First-principles data

* a 5-atom Ag cluster on bare TiN(100), lowest form found, unreacted with the surface: RPBE (remark: the same calculation in r2SCAN+rVV10 missed its lab check; a larger cell may hold a lower, longer shape; the program warned about an electronic state) single-atom removal energy, referenced to an isolated adatom on the surface 0.55 eV
* a 6-atom Cu cluster on Si(111), with one CH3 on each top Si atom, lowest form found, unreacted with the surface: r2SCAN+rVV10 (remark: this method missed its lab check; an atom lies within the surface; may include a change of the surface itself; includes the cost of raising sunken adatoms to the surface; the program warned about an electronic state) single-atom removal energy, referenced to an isolated adatom on the surface 0.92 eV